Calculated properties

Q: What does r²SCAN give for Pt3Hg2Se2 (R-3m)?
A: The net magnetization is 0.00 μ_B/atom.

Task: estimate the r²SCAN result for Mg3Ga2O4 (P-3m1).
Answer: net magnetization 0.00 μ_B/atom

Task: estimate the r²SCAN result for NbInSn (Ama2).
Answer: net magnetization 0.00 μ_B/atom

Q: What does r²SCAN give for Ca3MoO5 (P3)?
A: The net magnetization is 0.00 μ_B/atom.

Task: estimate the r²SCAN result for Sc6Ga2B (Fm-3m).
Answer: net magnetization 0.00 μ_B/atom

Task: estimate the r²SCAN result for Ga5Ge2 (Pbca).
Answer: net magnetization 0.00 μ_B/atom

Q: What does r²SCAN give for Ba2Fe2Zn2GeAs3 (Pm)?
A: The net magnetization is 0.00 μ_B/atom.

Task: estimate the r²SCAN result for Ga2SiO5 (P321).
Answer: net magnetization 0.00 μ_B/atom

Q: What does r²SCAN give for CrFeGe (Pbcm)?
A: The net magnetization is 0.00 μ_B/atom.

Q: What does r²SCAN give for Hg2CuTi-type Mn2NiSb?
A: The net magnetization is 0.15 μ_B/atom.

Task: estimate the r²SCAN result for WB2O5 (P21/c).
Answer: net magnetization 0.00 μ_B/atom

Q: What does r²SCAN give for In2HfO5 (C2/c)?
A: The net magnetization is 0.00 μ_B/atom.

Q: What does r2SCANh give for BaZrSe3 (Pnma)?
A: The net magnetization is 0.00 μ_B/atom.

Task: estimate the r²SCAN result for LaNbSn2 (I4_1/amd).
Answer: net magnetization 0.00 μ_B/atom

Task: estimate the r²SCAN result for V3C2 (C2/m) (remark: the magnetic order is undecided).
Answer: net magnetization 0.05 μ_B/atom

Task: estimate the r2SCAN+rVV10 result for Y2MoO5(O2) (P-1).
Answer: net magnetization 0.00 μ_B/atom